Computed values

CuAl5 (C2/m) by PBEsol -> phonon-limited resistivity at 300 K 5.7 μΩ cm